DFT results

## palladium uranium sulfide (PdU2S4) (Fdd2, #43)
DFT-r2SCAN results
net magnetization: 0.57 μ_B/atom

## Ca2GeO4 (Pbca), (001) surface
DFT-r2SCAN results
γ_surf: 0.93 J/m^2